DD-PBE0 on HSE06 geometries gives Pd on Al's site in wurtzite AlN (P63mc) (charge +2, spin 1/2, about Cs symmetry, nucleus: Al with 4 N at 1.86 to 1.95 Å, 3.21 Å from the atom with the most spin, mean of 2 alike) a quadrupole coupling eQVzz/h of ²⁷Al of 7.11 MHz and a net spin on the atom (in its Voronoi cell) of 0.004 electrons.

hybrid DFT (HSE06) predicts that Cl at the O position complexed with C at the O position in corundum (Al₂O₃) (charge 0, spin 1/2, about C1 symmetry, nucleus: Al with 3 O at 1.76 to 1.87 Å, 1 C at 1.97 Å and 1 Cl at 2.19 Å, 1.97 Å from the atom with the most spin) has a quadrupole coupling eQVzz/h of ²⁷Al of 11.5 MHz, a field-gradient asymmetry η of 0.59, a net spin on the atom (in its Voronoi cell) of 0.023 electrons, a net s spin on the atom (in its PAW sphere) of 0.004 electrons, a net p spin on the atom (in its PAW sphere) of 0.007 electrons and a net d spin on the atom (in its PAW sphere) of 0.006 electrons.